Simulation summary

BaAgInP2 in C2/m, (100) surface, 12.9 Å film; MS-B86bl (remark: doubtful: it includes the strain energy of another functional's geometry); surface energy 0.25 J/m2
CrGaB$_2$O$_6$ in R$\bar{3}$, #148, H$_{O}$ defect, site fraction 1/24; r²SCAN; net spin moment of the cell 13 μB; largest spin moment on one atom 3.653 μB